DFT results

LiF(100), reaction Li* + pyridine(g) → Li(py)* (py = pyridine) at a top Li atom (originally bonded to 5 F), lateral cell area of 1.18 nm² by HSE06-D3(BJ)//r2SCAN+rVV10 (remark: not checked against measurements) => ΔE of ligand uptake -0.63 eV
ZrO2(-111) (monoclinic, fluorinated surface, 18.0 F/nm²), reaction Zr* + F* + C2H6(g) → Zr(C2H5)* + HF(g) at a top Zr atom (originally bonded to already come out onto the surface, 6.4 Å from its site, and has 6 F), reconstructed surface, 1.33 nm² cell by r2SCAN+rVV10 (remark: not checked against measurements; includes a rearrangement of the surface; the surface has many rebuilt forms, and lower ones may exist; the surface is metastable, as it has a lower form) => ΔE of ligand uptake 2.26 eV
fluorinated monoclinic HfO2(-111), with 18.3 F per nm², reaction HfBr3* + F* + HBr(g) → HfBr4* + HF(g) at a top Hf atom (originally bonded to already come out onto the surface, 6.3 Å from its site, and has 6 F), in a rebuilt form of the surface, 1.31 nm² cell by ωB97M-V//r2SCAN+rVV10 (remark: not checked against measurements; a state may be metastable; the surface has many rebuilt forms, and lower ones may exist; the surface is metastable, as it has a lower form) => ΔE of ligand uptake 0.50 eV
a-SiO2 with an areal fluorine density of 4.1×10¹⁴ cm⁻², reaction Si* + F* + CH3OH(g) → Si(OCH3)* + HF(g) at a top Si atom (originally bonded to 3 O and 1 F), lateral cell area of 1.45 nm² by rev-vdW-DF2//r2SCAN+rVV10 (remark: not checked against measurements; one patch of a glass that a learned potential made) => ΔE of ligand uptake 0.28 eV
β-ZrF4(100) carrying one extra ZrF4 formula unit, reaction Zr(NMe2)* + F* + Ga(NMe2)3(g) → Zr(NMe2)2* + GaF(NMe2)2(g) at the added Zr atom (originally bonded to 6 F), lateral cell area of 1.54 nm² by RPBE//r2SCAN+rVV10 (remark: not checked against measurements; a state may be metastable) => ΔE of ligand uptake 0.51 eV
F-terminated α-Al2O3(0001) (15.3 F/nm²), reaction Al* + F* + SiH4(g) → AlH* + SiH3F(g) at a top Al atom (originally bonded to 3 O and 3 F), lateral cell area of 1.37 nm² by RPBE//r2SCAN+rVV10 (remark: not checked against measurements) => ΔE of ligand uptake 0.71 eV
GaF3(01-12) at its fivefold site, reaction Ga* + F* + SiCl4(g) → GaCl* + SiFCl3(g) at a top Ga atom (originally bonded to 5 F), lateral cell area of 2.01 nm² by r2SCAN+rVV10 (remark: not checked against measurements; a state may be metastable) => ΔE of ligand uptake -0.59 eV
β-Si3N4(0001) surface terminated with 6.0 F and 6.0 NH per nm², reaction Si* + F* + CH4(g) → Si(CH3)* + HF(g) at a top Si atom (originally bonded to 3 N and 1 F), lateral cell area of 1.50 nm² by HSE06-D3(BJ)//r2SCAN+rVV10 (remark: not checked against measurements) => ΔE of ligand uptake 1.59 eV